First-principles data

r2SCAN+rVV10 predicts that Y6BiSb2Te3 (C2/m) has a field gradient Vzz (Bi) of 3.22 ×10²¹ V/m², a field gradient's asymmetry (Bi) of 0.42, a quadrupole coupling size (Bi) of 32.8 MHz, a highest NQR line (Bi) of 5.39 MHz, a field gradient Vzz (Sb) of 1.50 ×10²¹ V/m² and a field gradient's asymmetry (Sb) of 0.01.
r²SCAN gives ordered Ba0.5Sr0.5CdF4 (I-4, #82) a field gradient Vzz (Ba) of 2.09 ×10²¹ V/m², a field gradient's asymmetry (Ba) of 0.00, a quadrupole coupling size (Ba) of 11.9 MHz, a highest NQR line (Ba) of 5.97 MHz, a field gradient Vzz (Sr) of 1.66 ×10²¹ V/m² and a field gradient's asymmetry (Sr) of 0.00.